{"formula": "Ag2TlTeBr8", "sg": "P2/m, No. 10", "xc": "r²SCAN+rVV10", "plasma frequency [eV]": 1.81, "rms Fermi velocity [×10⁵ m/s]": 5.05, "resistivity times mean free path [×10⁻¹⁶ Ω m²]": 77.6, "lowest plasma frequency [eV]": 0.17, "highest plasma frequency [eV]": 3.08, "resistivity times mean free path along best axis [×10⁻¹⁶ Ω m²]": 26.8}
{"formula": "TaV3C (tantalum vanadium carbide)", "sg": "Pnma, No. 62", "xc": "DFT (r2SCAN)", "volume [Å³/atom]": 12.1}
{"formula": "YPd2Ge", "sg": "Pnma", "xc": "DFT (r2SCAN)", "formation energy [eV/atom]": -0.94}
{"formula": "Ti2Co2In intermetallic", "sg": "Cmmm, No. 65", "xc": "DFT (r2SCAN)", "mean Bader basin volume (Ti) [Å³]": 10.8, "mean Bader basin volume (Co) [Å³]": 15.5, "mean Bader basin volume (In) [Å³]": 24.7}
{"formula": "AgSb2F12", "sg": "P-1, No. 2", "xc": "r²SCAN+rVV10", "mean Bader charge (Ag) [e]": 1.38, "mean Bader charge (Sb) [e]": 3.39, "mean Bader charge (F) [e]": -0.68}
{"formula": "AuRh2Te4", "sg": "C2/m", "xc": "DFT (r2SCAN)", "permittivity at 633 nm (ε1)": 2.9, "permittivity at 633 nm (ε2)": 24}
{"formula": "Ba2CeSnS6", "sg": "P21/c", "xc": "r²SCAN+rVV10", "volume [Å³/atom]": 26.4}
{"formula": "Ca2Rh2Ga3Sn intermetallic", "sg": "Cm, No. 8", "xc": "DFT (r2SCAN)", "mean Bader basin volume (Ca) [Å³]": 13.8, "mean Bader basin volume (Rh) [Å³]": 23.0, "mean Bader basin volume (Ga) [Å³]": 19.6, "mean Bader basin volume (Sn) [Å³]": 25.7}